{"compound": "Ga–N bond cleavage in Ga(OH)2(H2O)-NHGa(OH)2(H2O) (GaN cluster model) by HO2⁻ in aqueous solution with the anion's O–O bond left intact", "system": "3 further explicit waters, etchant at 1 mol/L, a path on which the metal first binds the new group", "method": "B3LYP-D4/C-PCM", "remark": "this method missed its lab check; the metal has fewer neighbors than in many solids, so may react far more easily than its film; the metal may hold too few waters; ωB97M-V's barriers on metals are below measured ones; forms with a further bridge, which can be much lower, were left out", "ΔG(lower → upper point) at T = 25 °C using the barrier-determining pair from ωB97M-V [kJ mol⁻¹]": 76.5}
{"compound": "amorphous HfO2 surface at a coverage of 6.7 OH per nm²", "system": "C atom (in C4H10Al; bonded to 3 H and C; one of 2 alike) of the adsorbed product of the step O-H* + AlEt3 → O-AlEt2* + C2H6, coverage 0.84 per nm²", "method": "r²SCAN ΔSCF on r²SCAN+rVV10 geometries", "remark": "not checked against measurements; one small patch, and a learned potential made the glass; the product may have lower forms", "C 1s CLS (zero at C attached to 3 H and C in gas-phase AlEt3) [eV]": -1.48, "initial-state part of the C 1s shift (relative to C bonded to 3 H and C in gaseous AlEt3) [eV]": -0.68, "final-state (screening) part of the C 1s shift (relative to C bonded to 3 H and C in gaseous AlEt3) [eV]": -0.80}
{"compound": "amorphous phase of In-Ga-Zn-O with 4:2:3 cation stoichiometry", "system": "O atom (neighbours Zn at 1.88 Å (which has 4 O), Zn at 1.90 Å (4 O), Zn at 1.95 Å (4 O); 2.34 Å from the defect) at interstitial H (charge -1; as H on metal; nearest metals Ga at 1.6 Å, Zn at 2.0 Å, In at 2.7 Å, Zn at 3.0 Å and Zn at 3.3 Å)", "method": "HSE06 ΔSCF on r²SCAN geometries", "remark": "not checked against measurements; a learned potential made the glass; usually not the lowest form at this charge; without the cell's charged background, about 0.2 eV higher per unit of positive charge", "ΔBE(O 1s) relative to the O mean in the defect-free film [eV]": -0.21}
{"compound": "an adatom of Bi on free-standing monolayer 1T-HfSe2", "method": "hybrid DFT (HSE06)", "remark": "not checked against measurements", "binding energy of the free neutral atom to the sheet (positive if bound) [eV]": 0.14}
{"compound": "isolated system of one neutral bromine atom and one neutral molybdenum atom", "system": "lowest electronic state found, classical scattering by the repulsive part of the potential, Br striking Mo at rest, by laboratory energy", "method": "scalar-relativistic r²SCAN", "remark": "not checked against measurements", "nuclear stopping power per unit atomic number density at 183 eV [eV Å²]": 431, "nuclear stopping power per unit atomic number density at 550 eV [eV Å²]": 808, "nuclear stopping power per unit atomic number density at 1833 eV [eV Å²]": 1430, "nuclear stopping power per unit atomic number density at 5498 eV [eV Å²]": 2260}
{"compound": "Ge–N bond cleavage in Ge(OH)3-NH2 (a cluster model of an oxidized germanium nitride surface) by HF2⁻ in aqueous solution", "system": "3 further explicit waters, etchant at 1 mol/L, associative path", "method": "ωB97M-V/SMD//B3LYP-D4", "remark": "this method missed its lab check", "electronic energy of the reactant complex relative to the isolated reactants [kJ mol⁻¹]": -64.8, "relative electronic energy of TS1 (Ge–F bond forming, separated reactants = 0) [kJ mol⁻¹]": -53.9, "electronic energy of the first intermediate (adduct) relative to the separated reactants [kJ mol⁻¹]": -109.4, "ΔE‡_elec (separated reactants → TS2, Ge–F bond formation) [kJ mol⁻¹]": -77.3, "ΔE_elec of INT2 (adduct) vs. separated reactants [kJ mol⁻¹]": -111.8, "ΔE(TS3, Ge–N cleavage) relative to isolated reactants [kJ mol⁻¹]": -78.0}
{"compound": "pristine NiAl (110) facet", "system": "N atom (bonded to 2 C and Si) of intact adsorbed SiH(NMe2)3, coverage 1.08 per nm²", "method": "PBEsol ΔSCF on r²SCAN+rVV10 geometries", "remark": "not checked against measurements; at best metastable, as a reacted form is lower; the hole is probably overscreened in this small cell; a charge-transfer final state, so the main line may lie higher", "chemical shift ΔE_b of the N 1s core level, vacuum-referenced by adding the adsorbate-free surface's work function, relative to N bound to 2 C and Si in an isolated HSi(NMe2)3 molecule [eV]": 1.09}
{"compound": "decomposition of chemisorbed or physisorbed C2H5 to surface-bound C2H4 and H on Ni/Si-terminated NiSi(111)", "method": "harmonic transition-state theory on rev-vdW-DF2", "remark": "this method missed its lab check on barriers", "log10 k_fwd (s⁻¹) at 200 °C": -2.6, "log10 k_fwd (s⁻¹) at 300 °C": -0.1, "log10 k_fwd (s⁻¹) at 400 °C": 1.7, "log10 of the reverse rate coefficient in s⁻¹ per surface site at 300 °C, for unit coverages of the reacting species": -1.5}
{"compound": "gaseous Re(O)Me", "system": "name: methyloxorhenium", "method": "ωB97M-V without VV10//ωB97X-D3(BJ)", "dipole moment [D]": 2.73}
{"compound": "hexagonal 4H polymorph of BiScO3", "system": "stress-free", "method": "r²SCAN+rVV10", "remark": "not checked against measurements; the 4H hexagonal cell's phonons weren't tested", "excess energy over the perovskite form [meV per formula unit]": 384.9}
{"compound": "gas-phase dissociation ZrMe → Zr + CH3", "method": "B2GP-PLYP-D3(BJ)//ωB97X-D3(BJ)", "remark": "not checked against measurements; a ground state's spin is unsure; spin-contaminated; an atom's spin-orbit lowering may be too small", "bond dissociation energy D_0 [eV]": 2.50}
{"compound": "NO adlayer on Mo/Si-terminated t-MoSi2(110)", "system": "1.25 nm² cell", "method": "harmonic free energies on r²SCAN+rVV10//rev-vdW-DF2", "remark": "not checked against measurements; rough, and ignores reactions", "θ_eq at 200 °C and 10 Pa NO [per nm²]": 8.0, "θ_eq at 300 °C and 10 Pa NO [per nm²]": 8.0, "θ_eq at 400 °C and 10 Pa NO [per nm²]": 8.0}
{"compound": "diffusion of the interstitial H in bulk Al3Sc", "method": "RPBE", "remark": "the same calculation in r2SCAN missed its lab check", "migration barrier E_m [eV]": 0.14}
{"compound": "gaseous N(OH)⁺", "system": "doublet, cation of: hydroxonitrogen", "method": "ωB97X-D3(BJ)", "distance between the nitrogen and oxygen atoms [Å]": 1.169}
{"compound": "GaN", "system": "Na_Ga defect", "method": "hybrid DFT (HSE06)", "E_ZPL (electron capture, initial charge -1) [eV]": 2.04, "relaxation energy for electron capture in charge state -1 [eV]": 0.47, "mean phonon energy E_ph for capture of an electron by the -1 charge state [meV]": 58, "lower limit of the Huang-Rhys parameter for electron capture at q = -1": 8.1, "classical barrier for nonradiative electron capture in the -1 charge state [eV]": 1.30, "PL peak position for radiative electron capture by the -1 charge state [eV]": 1.57}
{"compound": "adsorbate-free (111) surface of CoSi2 with Si/Co/Si as its top three atomic layers", "system": "N atom (in C6H18N3Sn; bonded to 2 C and Sn, and to Si of the surface; one of 2 alike) of reacted Sn(NMe2)4 (split into C6H18N3Sn (on Co and Si) and C2H6N (on Si)), coverage 0.91 per nm²", "method": "RPBE ΔSCF on r²SCAN+rVV10 geometries", "remark": "its lab check passed, but had no case like this; other products may be lower", "N 1s core-electron binding energy (CEBE) from E_F on a scale anchored to one measured line [eV]": 398.87}
{"compound": "β-Si3N4", "system": "B_Si-Hf_Si pair, charge -1, C1 but nearly Cs symmetry", "method": "DFT (r2SCAN)", "defect bond length d_B-N (shortest) [Å]": 1.515, "total spin moment m_spin [μB]": 0}
{"compound": "hcp Ru(0001)/CsCl-type OsSi(110) interface", "system": "listed from the bottom up, matched at 15:8 surface cells, strained by up to 1.2%, close-packed rows parallel", "method": "DFT (r2SCAN)", "remark": "an idealized interface", "net Bader charge of the lower Ru normalized to interface area [e/nm²]": -0.8, "Q_Bader/A of the upper OsSi [e/nm²]": 0.8}
{"compound": "reaction Mo(Cp)* → Mo(cyclo[CCHCHCHCH])* + H* on Si-terminated Mo3Si(110)", "method": "optB88-vdW//rev-vdW-DF2", "remark": "this method puts whole depositions too far uphill", "surface reaction energy ΔE, each adsorbate in its own cell [eV]": 0.63}
{"compound": "bare Mo(110)", "system": "reaction Mo(NtBu)2(NMe2)2 → Mo(NtBu)(NMe2)2* + NtBu* (Mo(NtBu)2(NMe2)2 = bis(tert-butylimido)bis(dimethylamido)molybdenum) at a full inhibitor layer of aniline (bound by aniline → C6H6N* + ½ H2; 2.6 per nm²), less one molecule per cell,, 1.54 nm² cell, gas at 10 Pa", "method": "transition-state theory on optB88-vdW//r²SCAN+rVV10", "remark": "not checked against measurements; with estimated vibrations", "log10 of the surface reaction rate constant relative to the adsorbed state, k in s⁻¹, T = 250 °C": -7.0}
{"compound": "BN", "space_group": "P63mc", "system": "inclusion of four cubically stacked layers on (0001), both faces together", "method": "DFT (r2SCAN)", "remark": "not checked against measurements", "planar fault energy [mJ/m²]": -453, "unrelaxed fault energy [mJ/m²]": -420}
{"compound": "AlH(N(CH3)2)2 on the Al/Co-terminated CoAl(110) surface", "method": "rev-vdW-DF2", "remark": "this method missed its lab check; some starts fell apart, so it may be short-lived", "adsorption energy ΔE_ads (exothermic negative) [eV]": -3.30, "ΔE_form (ref. Al(s), CH4(g), NH3(g), H2(g)) [eV]": 0.35}
{"compound": "amorphous TiO2 with 4.1 OH per nm²", "system": "tricarbonyl(trimethylenemethane)ruthenium adsorbed on a full inhibitor layer of pyridine (bound by pyridine + H* → C5H6N*; 1.4 per nm²), less one molecule per cell,, 1.46 nm² cell", "method": "ωB97M-V//r²SCAN+rVV10", "remark": "not checked against measurements; one patch of a glass that a learned potential made", "ΔE_ads for the molecularly adsorbed state (negative = stable) [eV]": -0.69}
{"compound": "bixbyite In2O3", "space_group": "Ia-3", "system": "vanadium on the indium site, in its lowest form at each charge", "method": "hybrid DFT (HSE06)", "remark": "the supercell may bias an open shell's anisotropy; not checked against measurements", "minimum principal component of the elastic dipole tensor, charge state +1, Fermi level at the valence band maximum (positive for expansion) [eV]": -10.3, "elastic dipole tensor, middle principal component, q = +1, E_F at VBM, positive if the defect expands the lattice [eV]": -10.0, "largest elastic dipole eigenvalue at charge +1, Fermi energy at the valence-band maximum (positive if the lattice expands) [eV]": -8.1}
{"compound": "attack of HF on Sn(OH)3-OSn(OH)2CH3 (a cluster representing a tin-oxo resist) that breaks the Sn–O bond in water", "system": "3 further explicit waters, etchant at 1 mol/L, a path on which the metal first binds the new group", "method": "ωB97M-V/C-PCM//B3LYP-D4", "remark": "this method missed its lab check; includes the metal's uptake of water; the metal may hold too few waters; forms with a further bridge, which can be much lower, were left out", "ΔG of the reactant complex vs. separated reactants (25 °C) [kJ mol⁻¹]": -12.0, "G(TS1) − G(separated reactants) for Sn–F formation at 25 °C [kJ mol⁻¹]": -4.3, "Gibbs energy change at 25 °C from the separated reactants to the first intermediate (bond uncleaved, metal bearing a new group other than water) [kJ mol⁻¹]": -75.5, "ΔG‡(TS2, H transfer) measured from the separated reactants at 25 °C [kJ mol⁻¹]": -33.5, "second-intermediate free energy referenced to the free reactants (bond not yet broken, entering group other than water bonded to the metal, 25 °C) [kJ mol⁻¹]": -84.0, "free energy of the product complex with respect to the isolated reactants at 25 °C [kJ mol⁻¹]": -41.8}
{"compound": "AlN (wurtzite, overall cation-site occupancy: Mg 12.5%, Hf 12.5%, dopants in full columns along c)", "system": "stress-free, Al36Mg6Hf6N48 cell", "method": "hybrid DFT (HSE06)", "remark": "the same calculation in r2SCAN+rVV10 missed its lab check", "electromechanical coupling factor kt² [%]": 12.4}
{"compound": "V_O–N complex near the a-HfO2/a-In2O3 interface", "system": "1.3 Å into the amorphous In2O3 from interface 1", "method": "DFT (r2SCAN)", "remark": "one site in one model; a nearby site is lower; a lower state of another sort isn't counted; a lower structure may be missing; includes a wider rearrangement of the stack; not checked against measurements", "dissociation energy for release of a free N atom, defect charge q = +2 in both initial and final states [eV]": 2.09}
{"compound": "Ta(NtBu)(NEt2)3 adsorbed on Si(111), with one H on each top Si atom", "system": "coverage 0.65 per nm², intact", "method": "HSE06-D3//r²SCAN+rVV10", "remark": "not checked against measurements", "adsorbate binding energy E_b (more negative = stronger binding) [eV]": -0.95}
{"compound": "gas-phase dissociative electron attachment e⁻ + YMe2(OH) → YMe2⁻ + OH", "method": "CCSD(T)//ωB97X-D3(BJ)", "remark": "not checked against measurements", "thermochemical threshold at 0 K [eV]": 4.40}
{"compound": "the second transition state in the aqueous cleavage of the Ge-Si bond of Ge(GeH3)(SiH3)(OH)-SiH3 (a cluster model of SiGe) by F⁻", "system": "3 further explicit waters, etchant at 1 mol/L, direct path with no adduct; at this point: H transfer", "method": "B3LYP-D4/C-PCM", "length of the Ge–Si bond to the leaving group [Å]": 4.095, "imaginary frequency (absolute value) [1/cm]": 1113}
{"compound": "clean W(110) surface", "system": "C atom (in C3H9Si; bonded to 3 H and Si) of reacted SiHMe3 (split into C3H9Si (on W) and H (on W)), coverage 0.88 per nm²", "method": "r²SCAN+rVV10", "remark": "other products may be lower", "C-H bond length (min) [Å]": 1.09, "longest C–H bond length [Å]": 1.10, "C-Si bond distance [Å]": 1.89, "perpendicular height above the outermost heavy atom of the adsorbate-free substrate [Å]": 3.5}
{"compound": "gas-phase ion-pair formation e⁻ + SiH3(CH2Ph) → SiH2(CH2Ph)⁺ (rearranged) + H⁻ + e⁻", "method": "ωB97M-V//ωB97X-D3(BJ)", "remark": "not checked against measurements", "thermochemical threshold at 0 K [eV]": 9.44}